AlHf4N4 [I4/m]
functional: PBEsol
formation energy: -1.4 eV/atom